First-principles data

Im-3m Nb(110)/P21/m MoTe2(001) junction by r²SCAN+rVV10 -> work of separation 1.72 J m⁻², shortest distance across the interface 2.72 Å, junction contact potential 0.03 eV
I41/amd TaBO4(110)/Fm-3m BaO(100) junction by r²SCAN+rVV10 -> work of separation 0.33 J m⁻², shortest distance across the interface 2.93 Å, potential step due to the interface dipole 1.27 eV
K(110) on BN(0001) (layered boron nitride structure) by r²SCAN+rVV10 (remark: this method failed its lab check) -> work of separation 0.15 J m⁻², min(W_sep, 2γ_metal) 0.15 J m⁻², equilibrium contact angle 84 °
Pm-3n V3Sb(100) on C2/c SrSiO3(100) by r²SCAN+rVV10 (remark: this method failed a lab check: work of separation) -> work of separation 1.03 J m⁻²
P-3m1 La2O3(0001)/Pmn21 Ag3AsS4(010) junction by r²SCAN+rVV10 -> work of separation 0.61 J m⁻², shortest distance across the interface 2.31 Å, potential step due to the interface dipole -0.57 eV
P213 CoSi(100)/I4/mmm TiAl3(001) junction by r²SCAN+rVV10 -> work of separation 3.63 J m⁻², shortest distance across the interface 2.17 Å, junction contact potential 0.25 eV
Fm-3m PtSn2(110)/F-43m AlSb(110) junction by r²SCAN+rVV10 (remark: this method failed a lab check: work of separation) -> work of separation 1.06 J m⁻²
P-3m1 CaZn2P2(0001)/P63/mmc MoTe2(0001) junction by r²SCAN+rVV10 -> work of separation 0.37 J m⁻², shortest distance across the interface 3.25 Å, potential step due to the interface dipole 0.36 eV
P6/mmm TaB2(10-12)/P-1 In4Sn3O12(01-1) junction by r²SCAN+rVV10 (remark: this method failed a lab check: work of separation) -> work of separation 2.67 J m⁻²
Zn(0001) on C49-type TiSi2(001) by r²SCAN+rVV10 -> work of separation 1.55 J m⁻², min(W_sep, 2γ_metal) 1.15 J m⁻², equilibrium contact angle 0 °, equilibrium interface separation deq 1.98 Å
P3121 GeO2(10-10) on P21 HfZrO4(10-2) [ferroelectric hafnia (210)] by r²SCAN+rVV10 -> work of separation 2.67 J m⁻², shortest distance across the interface 1.76 Å, potential step due to the interface dipole 0.68 eV
R-3m RbPrSe2(10-11) on Pna21 MgGeN2(100) by r²SCAN+rVV10 -> work of separation 0.70 J m⁻², shortest distance across the interface 2.46 Å, potential step due to the interface dipole -0.57 eV